Calculated properties

When Al(CH3CH(CH2)CH3)(Me-amd) adsorbed on Al/Rh-terminated RhAl(110) (Me-amd: N,N'-dimethylacetamidinate) is calculated with optB88-vdW//rev-vdW-DF2 (remark: the same calculation in rev-vdW-DF2 missed its lab check), the formation energy (against Al(s), CH4(g), NH3(g) and H2(g)) is 3.38 eV. We ran HSE06 on r2SCAN geometries on an O atom (bonded to 2 In and 1 Zn; to 2 In, 1 Ga and 1 Zn without the defect; 2.85 Å from the defect) at an O vacancy (charge +2; the missing O was bonded to 4 In; nearest metals In at 2.1 Å, In at 2.5 Å, In at 2.6 Å, In at 2.7 Å and Zn at 3.6 Å) in amorphous indium gallium zinc oxide with an atomic ratio of In:Ga:Zn = 2:1:1 (remark: such values missed their lab check; a learned potential made the glass) and found that its quadrupole coupling C_Q of ¹⁷O is 3.33 MHz. We ran HSE06-D3(BJ)//r2SCAN+rVV10 on the etch step *Hf + *OH + HCl(g) → *Hf-Cl + H2O(g) (HCl turning OH into H2O; once the site has reacted with 1 HCl) on clean amorphous HfO2 surface (1.19 nm² cell) (remark: not checked against measurements; one patch of a glass that a learned potential made) and found that its adsorption energy before reaction (negative if bound) is -0.49 eV, its reaction energy (from the separated reactants to the separated products) is 0.06 eV, its reaction energy (from the separated reactants to the adsorbed products, before desorption) is -0.28 eV and its desorption energy of the gaseous product is 0.34 eV. When one added water molecule (whole or as two hydroxyls) in amorphous Ga-Zn oxide (Ga:Zn = 1:5) (at a site beside a void where it rests at charge 0 as two hydroxyls, with O bonded to Ga at 1.90 Å, Zn at 2.01 Å, Zn at 2.10 Å, and O bonded to Zn at 1.95 Å, Zn at 2.06 Å) is calculated with HSE (remark: a learned potential made the glass; not checked against measurements, and a related check on crystals missed; one site in one model; includes a lasting rearrangement of the glass), the energy as two hydroxyls less that as the whole molecule is -0.53 eV. We ran HSE on the point defect Be_Zr in monoclinic zirconia (in its lowest form at each charge) (remark: not checked against measurements) and found that its relaxation volume (charge -2, Fermi level at the valence band top) is 2.9 Å³, its relaxation volume (charge -2, Fermi level at the conduction band bottom) is 4.1 Å³, its slope of the formation energy with tensile biaxial strain in the (001) plane (charge -2, Fermi level at the valence band top) is -92 meV/% and its slope of the formation energy with tensile strain under uniaxial stress along [100] (charge -2, Fermi level at the valence band top) is -103 meV/%. When S on Ge's site at the I3 (T2) stacking fault on (0001) in Ge [P63/mmc] (charge 0, relative to its site in the bulk) is calculated with r2SCAN (VASP) (remark: not checked against measurements; a lower structure may be missing), the site energy (1.2 Å from the fault's middle, in hexagonal stacking) is 0.015 eV, the site energy (2.1 Å from the fault's middle, in cubic stacking) is 0.050 eV, the site energy (4.5 Å from the fault's middle, in cubic stacking) is 0.073 eV, the site energy (5.3 Å from the fault's middle, in hexagonal stacking) is 0.027 eV and the site energy (11.1 Å from the fault's middle, in hexagonal stacking) is 0.001 eV. When the chlorine–vanadium neutral-atom pair in isolation (lowest electronic state found, relative to the separate atoms) is calculated with scalar-relativistic PBE0 (remark: not checked against measurements), the interaction energy (0.2 Å apart) is 7564.4 eV, the interaction energy (0.25 Å apart) is 4851.4 eV, the interaction energy (0.3 Å apart) is 3191.7 eV, the interaction energy (0.35 Å apart) is 2175.9 eV, the interaction energy (0.4 Å apart) is 1540.4 eV and the interaction energy (0.45 Å apart) is 1117.5 eV. When a C atom (bonded to 2 H and 2 C) of intact adsorbed Si(nPr)Cl3 on OH-terminated amorphous Al2O3 (7.2 OH nm⁻²) (coverage 0.90 per nm²) is calculated with r2SCAN+rVV10 (remark: one small patch, and a learned potential made the glass; the surface is metastable, as it has a lower form; at best metastable, as a reacted form is lower; a bond of the surface opens), the bond length C-H is 1.10 Å, the shortest bond length C-C is 1.52 Å, the longest bond length C-C is 1.53 Å and the height above the adsorbate-free surface's top heavy atom is 1.7 Å.